We ran LDA on the 4-formula-unit SrTiO3 perovskite supercell with 1 Hf substituted for Ti (single-domain (110) thin film, -2% in-plane biaxial strain, P1 structure, pseudocubic notation with a ≤ b, 0 K, strain held fixed) (remark: the same calculation in r2SCAN+rVV10 missed its lab check; for one orientation of the dopants; the cell is polar, so this may be a frozen ferroelectric's response; omits the quantum motion that keeps real SrTiO3 non-polar) and found that its directionally averaged static relative permittivity εr is 151, its static relative permittivity along the film normal is 110, its static k-value in the a direction is 132, its b-axis static k value is 152 and its static relative permittivity along the c axis is 168.
When polar orthorhombic (Pca21) ZrO2 with Y on 6.25% of the cation sites and compensating vacancies on 1.56% of the O sites ((001) film at -1% biaxial strain, one quasi-random Zr30Y2O63 cell) is calculated with r2SCAN (remark: not checked against measurements), the average clamped static dielectric constant is 25.1, the through-thickness static dielectric constant at fixed strain is 28.5, the average high-frequency dielectric constant ε∞ is 4.95, the εaa(0) at fixed strain, a being the long axis is 21.0, the b-axis static k value at fixed strain is 25.8 and the κ along the polar axis c (static, fixed strain) is 28.5.
When monoclinic (P21/c) HfO2 with Al on 12.5% of the cation sites, Ti on 6.25% of the cation sites and compensating vacancies on 3.12% of the O sites (stress-free, one quasi-random Hf26Al4Ti2O62 cell) is calculated with LDA, the average clamped static dielectric constant is 17.4, the smallest eigenvalue of the static εr tensor at zero strain change is 15.1, the second-largest principal static permittivity at constant strain is 17.8 and the highest principal static relative permittivity at constant strain is 19.4.
We ran PBEsol on polar orthorhombic (Pca21) Hf0.5Zr0.5O2 with Sc on 12.5% of the cation sites and compensating vacancies on 3.12% of the O sites (stress-free, one quasi-random Hf14Zr14Sc4O62 cell) and found that its average clamped static dielectric constant is 29.1, its εaa(0) at fixed strain, a being the long axis is 21.5, its b-axis static k value at fixed strain is 26.7 and its κ along the polar axis c (static, fixed strain) is 39.2.
We ran r2SCAN+rVV10 on Ga-doped tetragonal (P42/nmc) Hf0.5Zr0.5O2 with Ga on 12.5% of cation sites and compensating vacancies on 3.12% of O sites (polar-phase (001) in-plane lattice, ε∥ = 0%, this phase in its lowest-energy epitaxial orientation, single quasirandom Hf14Zr14Ga4O62 supercell) (remark: this method missed its lab check; the tetragonal cell is distorted, and is tetragonal only on average) and found that its average clamped static dielectric constant is 27.1, its static κ normal to the film at fixed strain, in-plane fourfold axis is 27.9, its smallest eigenvalue of the static εr tensor at zero strain change is 20.1, its second-largest principal static permittivity at constant strain is 27.9 and its highest principal static relative permittivity at constant strain is 33.4.
We ran r2SCAN+rVV10 on ZrO2, tetragonal, S.G. P42/nmc, cation sites 3.12% Ga and 3.12% Ta (zero stress, one Zr30GaTaO64 special quasirandom structure (SQS)) (remark: this method missed its lab check; linear only in small fields) and found that its average clamped static dielectric constant is 53.0, its smallest eigenvalue of the static εr tensor at zero strain change is 18.5, its second-largest principal static permittivity at constant strain is 68.3 and its highest principal static relative permittivity at constant strain is 72.3.
When Al,Y-codoped polar orthorhombic (Pca2_1) ZrO2 with Al on 3.12% and Y on 3.12% of the cation sites and compensating vacancies on 1.56% of the O sites (zero stress, one Zr30AlYO63 special quasirandom structure (SQS)) is calculated with LDA, the average clamped static dielectric constant is 25.0, the εaa(0) at fixed strain, a being the long axis is 20.5, the b-axis static k value at fixed strain is 26.5 and the κ along the polar axis c (static, fixed strain) is 27.8.
We ran r2SCAN+rVV10 on polar orthorhombic (Pca21) HfO2 with La on 18.8% of the cation sites and compensating vacancies on 4.69% of the O sites (stress-free, one quasi-random Hf26La6O61 cell) (remark: the polar phase is strongly distorted) and found that its average clamped static dielectric constant is 23.4, its εaa(0) at fixed strain, a being the long axis is 22.6, its b-axis static k value at fixed strain is 22.7 and its κ along the polar axis c (static, fixed strain) is 24.9.
When Pca2₁ ZrO2 with Lu on 3.12% and Nb on 3.12% of the cation sites (zero stress, one Zr30LuNbO64 special quasirandom structure (SQS)) is calculated with r2SCAN, the average clamped static dielectric constant is 26.2, the εaa(0) at fixed strain, a being the long axis is 22.2, the b-axis static k value at fixed strain is 28.5 and the κ along the polar axis c (static, fixed strain) is 28.0.
We ran LDA on 6.25 cat.% La + 6.25 cat.% Gd co-doped tetragonal ZrO2 (P42/nmc) with compensating O vacancies on 3.12% of O sites (zero stress, one Zr28La2Gd2O62 special quasirandom structure (SQS)) (remark: the same calculation in r2SCAN+rVV10 missed its lab check) and found that its average clamped static dielectric constant is 32.3, its smallest eigenvalue of the static εr tensor at zero strain change is 25.3, its second-largest principal static permittivity at constant strain is 32.0 and its highest principal static relative permittivity at constant strain is 39.7.
We ran r2SCAN+rVV10 with PBEsol's Born charges and ε∞ on perovskite SrTiO3 with 3 Ba for Sr in 4 formula units (lowest arrangement found, (001) film at -2% biaxial strain, space group P4mm, pseudocubic axes a ≤ b, single domain at 0 K and fixed strain) (remark: this method missed its lab check; for one orientation of the dopants; the cell is polar, so this may be a frozen ferroelectric's response; omits the quantum motion that keeps real SrTiO3 non-polar) and found that its directionally averaged static relative permittivity εr is 110, its static relative permittivity along the film normal is 24.9, its static k-value in the a direction is 153, its b-axis static k value is 153 and its static relative permittivity along the c axis is 24.9.
When monoclinic P21/c ZrO2 co-doped with Al (12.5%) and Ta (12.5%) on the cation sublattice (zero stress, one Zr24Al4Ta4O64 special quasirandom structure (SQS)) is calculated with PBEsol, the average clamped static dielectric constant is 21.1, the smallest eigenvalue of the static εr tensor at zero strain change is 17.6, the second-largest principal static permittivity at constant strain is 21.9 and the highest principal static relative permittivity at constant strain is 23.8.
When monoclinic (P21/c) ZrO2 with La on 3.12% of the cation sites, Al on 3.12% of the cation sites and compensating vacancies on 1.56% of the O sites (stress-free, one quasi-random Zr30LaAlO63 cell) is calculated with PBEsol, the average clamped static dielectric constant is 21.2, the smallest eigenvalue of the static εr tensor at zero strain change is 17.8, the second-largest principal static permittivity at constant strain is 22.3 and the highest principal static relative permittivity at constant strain is 23.4.
We ran PBEsol on ZrO2, tetragonal, S.G. P42/nmc, cation sites 6.25% Y and 6.25% Ta (polar-phase (001) in-plane lattice, ε∥ = 0%, this phase in its lowest-energy epitaxial orientation, single quasirandom Zr28Y2Ta2O64 supercell) (remark: the same calculation in r2SCAN+rVV10 missed its lab check) and found that its average clamped static dielectric constant is 59.3, its static κ normal to the film at fixed strain, in-plane fourfold axis is 86.3, its smallest eigenvalue of the static εr tensor at zero strain change is 20.8, its second-largest principal static permittivity at constant strain is 66.1 and its highest principal static relative permittivity at constant strain is 91.1.
We ran r2SCAN+rVV10 on HfO2:La,Gd (P21/c monoclinic), La on 3.12% and Gd on 3.12% of cation sites, compensating vacancies on 1.56% of O sites (zero stress, one Hf30LaGdO63 special quasirandom structure (SQS)) and found that its average clamped static dielectric constant is 17.8, its smallest eigenvalue of the static εr tensor at zero strain change is 14.9, its second-largest principal static permittivity at constant strain is 18.7 and its highest principal static relative permittivity at constant strain is 19.7.
We ran LDA on anatase-type TiO2 with Hf occupying 1 of the Ti sites in 8 formula units (monodomain epitaxial (101) film, misfit strain 0%, P-42m symmetry, ideal anatase cell setting, at 0 K and constant strain) (remark: the same calculation in r2SCAN+rVV10 missed its lab check) and found that its directionally averaged static relative permittivity εr is 48.4, its static relative permittivity along the film normal is 55.6, its static k-value in the a direction is 60.4, its b-axis static k value is 60.3 and its static relative permittivity along the c axis is 24.6.